Computed values

| Crystal | Symmetry | System | Theory | Result |
|---|---|---|---|---|
| PtSe₂ (platinum diselenide) | - | 2D form, uniaxial strain ε_yy = +4%, y in-plane and ⊥ shortest lattice vector | HSE06@PBE | electron affinity (EA) 4.29 eV |
| AuAg2Sn | P3m1 | - | DFT-PBE | calculated bandgap 0.00 eV |
| wurtzite SiGe | P63mc | - | DFT-PBE | lowest zone-center optical phonon frequency (negative if imaginary) 71.56 cm^-1 |
| NbP (niobium phosphide) | No. 109 | uniaxially strained by +3% along [001], zero transverse strain | optB88-vdW | lowest zone-center optical phonon frequency (negative if imaginary) 167.8 cm^-1 |